{"formula": "Ba3Ti2SnO9", "sg": "Cmmm", "case": "+2% biaxial strain in the (001) plane", "xc": "MACE-MPA-0 (machine-learned potential)", "ΔE vs. the undeformed cell [meV/atom]": 9.069, "mean biaxial stress (tension positive) [GPa]": 5.128}
{"formula": "ordered Al1.5Ga0.5O3", "sg": "Cm", "case": "-3% biaxial strain in the (010) plane", "xc": "DFT-PBEsol", "ΔE vs. the undeformed cell [meV/atom]": 22.95, "mean biaxial stress (tension positive) [GPa]": -12.88}
{"formula": "ordered Ge0.25Si0.75O2", "sg": "C2/m", "case": "-1% biaxial strain in the (100) plane", "xc": "CHGNet 0.3.0 (machine-learned potential)", "ΔE vs. the undeformed cell [meV/atom]": 2.185, "mean biaxial stress (tension positive) [GPa]": -3.946}
{"formula": "Zr2Rh4AlSb", "sg": "R-3m", "case": "+1% biaxial strain in the (0001) plane", "xc": "MACE-MPA-0 (machine-learned potential)", "ΔE vs. the undeformed cell [meV/atom]": 2.829, "mean biaxial stress (tension positive) [GPa]": 2.683}
{"formula": "ordered W0.25Mo0.75Te2", "sg": "Pmm2", "case": "+3% shear strain between [010] and [001]", "xc": "rev-vdW-DF2", "ΔE vs. the undeformed cell [meV/atom]": 1.451, "shear component of the stress tensor [GPa]": 0.598}
{"formula": "Na4SeSO8", "sg": "F222", "case": "-3.6% uniaxial strain along [100]", "xc": "r²SCAN+D3(BJ)", "ΔE vs. the undeformed cell [meV/atom]": 3.997, "axial stress under uniaxial loading (tensile positive) [GPa]": -2.807}
{"formula": "CdCoBr4", "case": "sheet, +1% biaxial strain in its plane", "xc": "SevenNet-0 (machine-learned potential)", "ΔE vs. the undeformed cell [meV/atom]": 1.080, "average in-plane stress σ_2D (+ tensile, − compressive) [N/m]": 0.386}
{"formula": "ordered Pb3WO5Br1.5Cl0.5", "sg": "Amm2", "case": "+2% uniaxial strain along [001], other dimensions held", "xc": "PET-OMat-S (machine-learned potential)", "ΔE vs. the undeformed cell [meV/atom]": 1.064, "axial stress under uniaxial loading (tensile positive) [GPa]": 0.810}
{"formula": "Ti4CdSnC2", "sg": "P-6m2", "case": "+2.4% biaxial strain in the (0001) plane", "xc": "PET-OMAD-S (machine-learned potential)", "ΔE vs. the undeformed cell [meV/atom]": 13.56, "mean biaxial stress (tension positive) [GPa]": 6.115}
{"formula": "SnGeO4", "sg": "Cmmm", "case": "+4.5% uniaxial strain along [100], other dimensions held", "xc": "DFT-PBEsol", "ΔE vs. the undeformed cell [meV/atom]": 25.53, "axial stress under uniaxial loading (tensile positive) [GPa]": 16.27}
{"formula": "theta-aluminum(III) oxide", "case": "+1% uniaxial strain along [010], other dimensions held", "xc": "DFT-PBEsol", "ΔE vs. the undeformed cell [meV/atom]": 1.087, "axial stress under uniaxial loading (tensile positive) [GPa]": 3.651}
{"formula": "CdSn3S2Se2", "sg": "R-3m", "case": "-1% biaxial strain in the (0001) plane", "xc": "DFT (LDA)", "ΔE vs. the undeformed cell [meV/atom]": 1.551, "mean biaxial stress (tension positive) [GPa]": -0.853}
{"formula": "Hf3Co4Ni2Si6", "sg": "F222", "case": "+1% biaxial strain in the (001) plane", "xc": "SevenNet-0 (machine-learned potential)", "ΔE vs. the undeformed cell [meV/atom]": 2.137, "mean biaxial stress (tension positive) [GPa]": 2.539}
{"formula": "ordered Si0.5Sn0.5", "sg": "Pmma", "case": "-3% uniaxial strain along [010]", "xc": "GFN1-xTB (tight binding)", "ΔE vs. the undeformed cell [meV/atom]": 4.779, "axial stress under uniaxial loading (tensile positive) [GPa]": -1.871}
{"formula": "ordered Ba0.5Sr0.5TiO3", "sg": "Fm-3m", "case": "+3% biaxial strain in the (001) plane", "xc": "rigid-ion Morse (force field)", "ΔE vs. the undeformed cell [meV/atom]": 14.69, "mean biaxial stress (tension positive) [GPa]": 6.026}
{"formula": "MgZn3O4", "sg": "P3m1", "case": "-3% uniaxial strain along [0001], other dimensions held", "xc": "DFT-PBEsol", "ΔE vs. the undeformed cell [meV/atom]": 6.814, "axial stress under uniaxial loading (tensile positive) [GPa]": -5.740}